Calculated properties

Within PBEsol + Landauer transport, B solute at the Σ17(410)[001] STGB in fcc Cu (interstitial, 3.79 solute atoms per nm²) (remark: the same calculation in r2SCAN missed its lab check on pure metals' clean boundaries; may not be converged) is found to have an impurity-induced excess boundary resistance (resistance × area) of 0.175 fΩ m², a Sharvin-corrected specific resistance of 0.303 fΩ m², an average reflection probability R of 25.7 % and a conductance per area from the Landauer formula of 0.8464 ×10¹⁵ S/m².